Calculations on the band of the O-H stretch of weakly hydrogen-bonded OH bonded to Si (one mode per cell) at the reacting site before the step O-H* + O-Ru(C5H5)* → (O)2Ru* + CpH (earlier: RuCp2 binds at O-H and loses Cp as CpH) on amorphous SiO2 with 4.1 OH/nm² (1.5 nm² per periodic cell) with DFT-PBEsol (remark: one small patch, and a learned potential made the glass) yield a d_avg of the bonds involved in the stretching mode of 0.978 angstrom.